Simulation summary

MoO2Br2* dissociation into MoO2Br* and Br* on the Si-terminated (112) surface of tetragonal MoSi2 with 5.6 preadsorbed I atoms per nm², 1.24 nm² cell; harmonic transition-state theory on r²SCAN+rVV10//rev-vdW-DF2 (remark: the same calculation in rev-vdW-DF2 missed its lab check on clean surfaces' barriers; the surface itself rearranges; the layer rearranges into a higher form than its reference, and a lower one may exist; the search may have missed a lower arrangement of the layer; may be too fast, as any rise to the separated fragments isn't counted); base-10 logarithm of the forward reaction rate constant in s⁻¹ at 200 °C 0.0; base-10 logarithm of the forward reaction rate constant in s⁻¹ at 300 °C 2.2; base-10 logarithm of the forward reaction rate constant in s⁻¹ at 400 °C 3.8; log10 of the reactive sticking probability at 300 °C, assuming no blocking by the layer 0.0
bare Rh(111) substrate, ordered monolayer of the carboxylic acid C13H23F3O2 (R-COOH → RCOO* + ½ H2, R = 12,12,12-trifluorododecyl), 4.02 molecules per nm², 1 per cell; BEEF-vdW on rev-vdW-DF2 geometries (remark: this kind of calculation missed its lab check; such changes were mostly too negative); work function difference (coated minus uncoated) 0.00 eV
a shorted capacitor of wurtzite Zn0.67Mg0.33O (0001) between Ta(110) electrodes, 8 cation planes thick, ordered alloy with zigzag chains of the rarer cation, bcc Ta strained to fit the film, single domain, at the interface that the polarization points away from; r²SCAN+rVV10 (remark: not checked against measurements; an interface reacted); density of atomic contacts across the interface between film-side Mg and electrode-side Ta 11.0 per nm²; length of the shortest contact between magnesium in the film and tantalum in the electrode 2.89 Å; mean separation of film Mg and electrode Ta atoms in contact across the interface 3.22 Å
reaction 7 Al(CH3CH(CH2)CH3)3(g) + ZrCl4(g) → ZrAl3(s) + 4 Al(CH3CH(CH2)CH3)2Cl(g) + 13 CH3C(CH2)CH3(g) + 13/2 H2(g); optB88-vdW//rev-vdW-DF2 (remark: this method missed its lab check, putting depositions too far uphill); ΔE_elec of reaction 8.34 eV; free energy of reaction, ΔGr, at 200 °C and a partial pressure of 1 bar for each gas -4.51 eV; free energy of reaction, ΔGr, at 300 °C and a partial pressure of 1 bar for each gas -6.80 eV; free energy of reaction, ΔGr, at 400 °C and a partial pressure of 1 bar for each gas -9.10 eV
Si (Fd-3m) doped with 0.781 at.% substitutional In (3.9×10²⁰ cm⁻³), periodic array of neutral dopants, at the undoped r2SCAN lattice, no spin-orbit coupling; HSE06 on r²SCAN geometries (remark: not checked against measurements); valence band maximum relative to the Fermi level in the undoped crystal with the same hole density and a uniform neutralising background 0.165 eV
Co(acac)2 adsorbed on Co/Si-terminated CoSi(100) precovered with 2.6 N(CH3)2 per nm², 1.56 nm² cell, acac: acetylacetonate; rev-vdW-DF2; shortest adsorbate-surface Co-Co bond length 2.56 Å; shortest Co–Si bond length between adsorbate and surface 2.72 Å; shortest C–Co bond length between adsorbate and surface 2.02 Å; shortest O–Si bond length between adsorbate and surface 1.75 Å; longest C-C bond length in the adsorbate 1.51 Å; max. Co-O bond length (adsorbate) 2.01 Å
the gas-phase dissociative electron attachment e⁻ + Ti(OMe)4(SMe2) → Ti(OMe)3(SMe2) + OCH3⁻; B2GP-PLYP-D3(BJ)//ωB97X-D3(BJ) (remark: not checked against measurements); minimum energy thermochemically required for the reaction at 0 K 2.62 eV
gas-phase dissociative ionization e⁻ + MnCp(C2H4)(CO)2 → MnCp(CO)2 + C2H4⁺ + 2 e⁻; ωB97M-V//ωB97X-D3(BJ) (remark: not checked against measurements; the double hybrid and the other functionals disagree; a ground state's spin is unsure); minimum energy thermochemically required for the reaction at 0 K 11.36 eV